First-principles data

## InAl2N3 (space group Cm), -1.2% biaxial strain in the (010) plane
MACE-MPA-0 (machine-learned potential) results
strain-induced change in total energy: 3.896 meV atom⁻¹
average in-plane normal stress (+ tensile, − compressive): -4.173 GPa

## rock-salt NbC (space group Fm-3m), -1.6% biaxial strain in the (001) plane
PET-OMat-S (machine-learned potential) results
strain-induced change in total energy: 12.59 meV atom⁻¹
average in-plane normal stress (+ tensile, − compressive): -11.59 GPa

## ordered CdS0.2Se0.4Te0.4 (space group R3m), uniaxial strain ∥ [0001]: +1%
DFT (PBE) results
strain-induced change in total energy: 0.441 meV atom⁻¹
uniaxial tensile stress (negative in compression): 0.538 GPa

## C2 La3 Sc3 Tl2 (space group P-4m2), +3% (001) biaxial strain
DFT (PBEsol) results
strain-induced change in total energy: 16.20 meV atom⁻¹
average in-plane normal stress (+ tensile, − compressive): 3.680 GPa

## In1 N3 Sc2 (space group P-3m1), uniaxial strain ∥ [0001]: -1%
CHGNet 0.3.0+D3(BJ) (machine-learned potential) results
strain-induced change in total energy: 0.573 meV atom⁻¹
uniaxial tensile stress (negative in compression): -1.598 GPa

## anatase TiO2 (space group I41/amd), -2.25% uniaxial strain along [001]
DFT (PBE) results
strain-induced change in total energy: 2.141 meV atom⁻¹
uniaxial tensile stress (negative in compression): -2.472 GPa

## ordered SrHf0.5Ti0.5O3 (space group Amm2), +3% shear, axes [001] and [100]
MACE-MPA-0 (machine-learned potential) results
strain-induced change in total energy: 2.942 meV atom⁻¹
stress in shear: 2.345 GPa

## Ni1 Si8 Ti7 (space group Pm), -1.5% (001) biaxial strain
PET-OMat-S (machine-learned potential) results
strain-induced change in total energy: 5.859 meV atom⁻¹
average in-plane normal stress (+ tensile, − compressive): -4.341 GPa

## Bi2 In1 Sb1 Te6, two-dimensional structure, in-plane εxx = εyy = +0.5%
DFT (PBE) results
strain-induced change in total energy: 0.228 meV atom⁻¹
avg. in-plane σ2D (tension > 0): 0.333 N/m

## hexagonal Lu2O3, uniaxial strain ∥ [0001]: +1.6%, transverse dimensions constant
DFT (PBE) results
remark: doubtful
strain-induced change in total energy: 1.753 meV atom⁻¹

## Bi8 Te9 (space group R-3m), -1% (0001) biaxial strain
PET-OMAD-S+D3(BJ) (machine-learned potential) results
strain-induced change in total energy: 0.717 meV atom⁻¹
average in-plane normal stress (+ tensile, − compressive): -0.401 GPa

## ordered Ba0.5Sr0.5ZrO3 (space group P4/mmm), +2% (001) biaxial strain
DFT (PBEsol) results
remark: doubtful
strain-induced change in total energy: 12.15 meV atom⁻¹

## Bi5 Pd3 Rh3 Sb1 (space group Cm), uniaxial strain ∥ [010]: +2.4%
MACE-MPA-0 (machine-learned potential) results
strain-induced change in total energy: 2.685 meV atom⁻¹
uniaxial tensile stress (negative in compression): 1.691 GPa

## WO3 (space group Pm-3m), -3% uniaxial strain along [110], other dimensions held
MACE-MPA-0 (machine-learned potential) results
strain-induced change in total energy: 14.80 meV atom⁻¹
uniaxial tensile stress (negative in compression): -11.18 GPa

## ordered W0.5Mo0.5SeTe (space group P3m1), uniaxial strain ∥ [1-100]: -0.8%
rev-vdW-DF2 results
strain-induced change in total energy: 0.730 meV atom⁻¹
uniaxial tensile stress (negative in compression): -1.212 GPa

## Ge1 Pd1 Pt3 Si3 (space group Pm), uniaxial strain ∥ [100]: -1%
SevenNet-l3i5 (machine-learned potential) results
strain-induced change in total energy: 0.551 meV atom⁻¹
uniaxial tensile stress (negative in compression): -1.115 GPa